Computed values

Formula & Space group & System & Method & Remark & Result \\
\hline
(001)-oriented Ba4MnCu4Ga surface & P2/m & - & r2SCAN+rVV10 & - & surface energy σ 0.3 J m-2 \\
Tm2Fe2Br & P6_3/mmc & face: (0 0 1) & r2SCAN, with faces that a learned potential relaxed and DFT didn't & - & 5 nm particle formation energy from slabs optimized with a machine learning potential rather than DFT -0.411 eV/atom \\
(01-12)-oriented Ta2Fe3GaAs surface & R3m & non-spin-polarized & r2SCAN meta-GGA & may be polar & surface energy σ 2.6 J m-2 \\
Ru2VGa & Fm-3m & - & r2SCAN meta-GGA & - & current spin polarization P (majority minus minority) 0.00 %; minimum directional plasma frequency 2.13 eV; intraband plasma frequency maximised over crystal directions 2.13 eV; ρλ 46.0 10⁻¹⁶ Ω m²; ρλ figure of merit along the optimum axis 46.0 10⁻¹⁶ Ω m²; resistivity–mean free path product along the least favorable axis 46.0 10⁻¹⁶ Ω m² \\
RaAg2SiSe4 & I222 & - & r2SCAN+rVV10 & - & average volume per atom 27 Å^3/atom \\
BaHg3ZnTe5 & P2_12_12_1 & - & HSE06 hybrid DFT & - & calculated lowest direct bandgap 0.85 eV \\
(001)-oriented Mn2Co3Ni surface & Cmmm & - & r2SCAN meta-GGA & - & surface energy σ 2.3 J m-2 \\
AcB2C & R-3m & (01-12) surface & r2SCAN meta-GGA & - & surface energy σ 0.9 J m-2 \\